Calculated properties

- the reaction Ru(cyclo[CCHCHCHCH])* → Ru* + cyclo[CCHCHCHCH]* on Ru/Si-terminated CsCl-type RuSi(110) precovered with 14.4 Si per nm², 0.97 nm² cell: harmonic transition-state theory on rev-vdW-DF2 (remark: this method missed its lab check on clean surfaces' barriers; the surface itself rearranges; the layer rearranges into a higher form than its reference, and a lower one may exist; an adsorbed state may be short-lived; only an estimate, as no saddle converged) decadic logarithm of the forward rate coefficient in s⁻¹ at 200 °C -8.5, decadic logarithm of the forward rate coefficient in s⁻¹ at 300 °C -4.6, decadic logarithm of the forward rate coefficient in s⁻¹ at 400 °C -1.8
- SiO2 (amorphous, dried, strained and exposed Si sites, 1.4 free OH/nm²), band of the rock of CH3 bonded to Si (the 3rd highest in wavenumber of 3 such; one mode per cell) at the reacting site after the step O-H* + SiMe3(NMe2) → O-SiMe3* + HNMe2, 1.5 nm² cell: r2SCAN+rVV10 (remark: such values missed their lab check in r2SCAN+rVV10; one small patch, and a learned potential made the glass; the product may have lower forms) harmonic wavenumber 685 1/cm, vibrational wavenumber in the harmonic approximation with hydrogen exchanged for deuterium 514 1/cm
- N vacancy close to the GaN(0001)/Al2O3 interface, 6.2 Å into the GaN from interface 2, the N face, (000-1), of GaN against Al2O3: HISS (remark: one site in one model; a metastable level in HSE06; the same calculation in HSE06 missed its lab check) (+3/+2) charge transition level above the VBM of GaN 0.81 eV, (+2/+1) charge transition level above the VBM of GaN 0.76 eV
- a Ge vacancy near the interface of GeO2 on Ge(001), 8.4 Å into the Ge from interface 2, at a site bonded to 4 Ge: TASK (remark: one site in one model; not converged with the cell's size; the same calculation in HSE06 missed its lab check) effective correlation energy U for defect charge q = 0 0.38 eV, effective correlation energy U for defect charge q = -1 0.20 eV, effective correlation energy U for defect charge q = -2 0.41 eV, effective correlation energy U for defect charge q = -3 0.32 eV
- a-InGaZnO (In:Ga:Zn = 4:1:1), O atom (bonded to 3 In and 1 Zn; 3.24 Å from the defect) at interstitial H (charge -1; as a hydroxyl; nearest metals Zn at 2.4 Å, In at 2.7 Å, In at 3.1 Å, Ga at 3.1 Å and Ga at 3.2 Å): HSE06 on r2SCAN geometries (remark: such values missed their lab check; a learned potential made the glass; it may ionize in a larger cell; metals trap two of the electrons, and in HSE06 such forms are almost never as stable as charge +1; includes a lasting rearrangement of the glass) oxygen-17 quadrupolar coupling C_Q -2.54 MHz
- beta-Ga2O3 (C2/m), Li on Ga's site next to Zr on Ga's site, in its lowest form at each charge: r²SCAN (remark: not checked against measurements) relaxation volume in charge state 0 8.2 Å³
- gas-phase dissociation ScCp2(SiH3)⁺ (rearranged) → ScCp2⁺ + SiH3: ωB97M-V//ωB97X-D3(BJ) (remark: not checked against measurements) energy change on dissociation at 0 K 0.60 eV
- [AsO3(C2H4NO2)]²⁻(aq), distorted tetrahedral, singlet, ligand bound by 1 amine N; ligand, in any protonation state: glycinate: ωB97M-V/SMD//B3LYP-D4 with no outer waters Wiberg bond order of the As–N(amine) bond 0.46, As–oxo Wiberg bond index 1.06
- gallium antimonide (GaSb) (F-43m), missing gallium atom in the gallium-terminated core of the 30° Shockley partial, Burgers vector 1/6⟨112⟩, line along ⟨110⟩, glide plane (111), core structure: glide set, with its core atoms paired along the line, one defect per 17.3 Å of line: HSE06 on r2SCAN geometries (remark: the same calculation in r2SCAN missed its lab check in Si; an electronic state is unsure) Eb to the dislocation (q = 0, Eb > 0 attractive) 1.45 eV
- splitting of surface-bound N2H4 into 2 surface-bound NH2 fragments on ruthenium(0001) with a pre-existing oxygen coverage of 5.9 atoms per nm², 1.02 nm² cell: RPBE//rev-vdW-DF2 (remark: not checked against measurements) reaction energy for separately adsorbed reactants and products -0.99 eV
- an adlayer of dmap on Ni/Si-terminated NiSi(010) (axes b < a < c), 1.73 nm² cell, dmap: 1-dimethylamino-2-propoxide: r2SCAN+rVV10//rev-vdW-DF2 (remark: not checked against measurements) integral formation energy per adsorbate at 4.0 nm⁻² coverage, vs. CH4(g), H2O(g), NH3(g) and H2(g) 3.66 eV
- hexagonal La2O3 (P-3m1), Al on La's site next to Sr on La's site, charge -1, atom: Al with 4 O at 1.79 to 1.81 Å, part of the defect: r2SCAN ΔSCF (remark: such values missed their lab check, which had only other elements) Al 2p BE shift referenced to the aluminum-on-lanthanum defect with charge 0 -0.16 eV, initial-state component of the Al 2p XPS chemical shift, referenced to aluminum substituting for lanthanum in the 0 charge state -0.16 eV, final-state contribution to the Al 2p core-level shift relative to Al on the La site in charge state 0 0.00 eV
- Ga/Ti(0001) (single adatom): GGA-PBEsol (remark: the program warned about an electronic state) distance to the closest Ti atom at the transition state for the easiest surface hop 2.49 Å, hTS of the easiest hop (zero at the clean surface's outermost atom) 1.91 Å, magnitude of the adatom's Hirshfeld magnetic moment (spin only) at the easiest hop's transition state 0.00 Bohr magnetons
- La-substituted polar orthorhombic HfO2 with La on 6.25% of cation sites and 1.56% of the O sites vacant to compensate it, (001) film at 0% biaxial strain, one quasi-random Hf30La2O63 cell, lowest unconstrained path found for polarization reversal in 32 formula units: r2SCAN+rVV10 volume per cation at the transition state 34.17 Å³, calculated band gap Eg (at the transition state) 3.72 eV
- Ru substitution for Si at the (112)[1-10] symmetric tilt GB in C11b-type WSi2, substituting on the most open Si site, one solute atom per 0.82 nm²: r²SCAN (remark: not checked against measurements) bulk-to-segregation-site energy difference for the solute, substitutional in bulk WSi2 as reference (negative = exothermic segregation) -1.07 eV
- diniobium nitride (Nb2N) (P-31m), single additional Sn atom, having taken the site of one N, which it pushed off: r²SCAN QTAIM atomic charge q(Sn) -0.91 e, local magnetic moment on Sn 0 Bohr magnetons, V_rel 28.7 Å³, nearest Sn–Nb separation 2.52 Å, nearest Sn–N separation 3.04 Å